{"compound": "clinopyroxene MgGeO₃", "system": "(001) face, O-terminated, with 2 O beneath", "method": "r2SCAN", "surface energy [J m-2]": 1.4}
{"compound": "TiNi2Cu", "space_group": "Pmmn", "system": "(010) surface, ending in half a plane of Ni over TiCu", "method": "r2SCAN", "surface energy [J m-2]": 2.5}
{"compound": "PuSn₃", "space_group": "Pm3̄m, #221", "system": "(110) face, terminated by half a layer of PuSn, with 2 Sn beneath", "method": "r2SCAN", "surface energy [J m-2]": 0.8}
{"compound": "spinel ZnIn2O4", "space_group": "Fd-3m", "system": "(100) surface, ending in half a plane of Zn over In2O4", "method": "r2SCAN", "surface energy [J m-2]": 1.1}
{"compound": "Ba₂Cd(BO₃)₂", "space_group": "C2/m, #12", "system": "(201̄) face, O-terminated, with B beneath", "method": "r2SCAN", "surface energy [J m-2]": 0.9}
{"compound": "CaMn₂Bi₂", "space_group": "P2₁/m, #11", "system": "(001) face, Bi-terminated, with Mn beneath", "method": "r2SCAN", "surface energy [J m-2]": 0.5}
{"compound": "YCrTeO₆", "space_group": "P3̄1c, #163", "system": "(101̄0) face, terminated by Cr (out of CrTe), with half a layer of O, half a layer of O, Te (out of CrTe) and Y₂O₄ beneath", "method": "r2SCAN+U", "surface energy [J m-2]": 1.5}
{"compound": "HoNiGe₂", "space_group": "Cmcm, #63", "system": "(001) face, HoNiGe₂-terminated, with HoNiGe₂ beneath", "method": "r2SCAN", "surface energy [J m-2]": 1.1}